First-principles data

Compound, Symmetry, Case, Method, Photon energy at which the absorption coefficient reaches 10 μm⁻¹ [eV], Reflectance R at λ = 589 nm [%], n at 589 nm, Imaginary part of the refractive index at 589 nm, n at 193 nm, Imaginary part of the refractive index at 193 nm
Li9NS3, Pm-3m, -, GGA-PBEsol, 3.942, 16.35, 2.358, 0.000, 2.233, 1.764
BaPb2Te3, P-3m1, -0.5% biaxial strain in the (0001) plane, LDA, 1.780, 53.41, 5.913, 1.726, 1.390, 1.293
Ge2SiN4, I-42d, +1% uniaxial strain along [001], GW (G₀W₀@r²SCAN), 6.021, 12.85, 2.118, 0.000, 2.586, 0.219
Sr2GeS3, C2/c, -, HSE, 3.398, 20.00, 2.618, 0.000, 1.315, 1.598